formula, system, theory, remark, "reaction energy for chemisorption from the gas, with reaction at the surface (negative = exothermic) [eV]"
"acetic acid adsorbed on bare diamond(100), with symmetric dimers (2×1)", "coverage 0.99 per nm², reacted: split into C2H3O2 (on C) and H (on C), 1 O-H bond opened", RPBE-D3//r2SCAN+rVV10, the same calculation in r2SCAN+rVV10 missed its lab check; other products may be lower, -3.96